{"compound": "clean Mo(110) surface", "system": "reaction SiH2(NEt2)2 → C8H21N2Si* + H* (by C-H scission; SiH2(NEt2)2 = bis(diethylamino)silane), cell footprint 1.12 nm²", "method": "r2SCAN+rVV10", "Bader charge of the reacting Mo atom at the transition state [e]": 0.24, "Bader charge of the reacting C atom at the transition state [e]": -0.24, "Bader charge of the reacting H atom at the transition state [e]": -0.16}